First-principles data

## tetragonal CsO$_2$
DFT-HSE06 results
theoretical smallest direct gap: 2.50 eV

## CuV2S4 in Fd-3m
PBE+U results
net magnetization: 0.45 μ_B/atom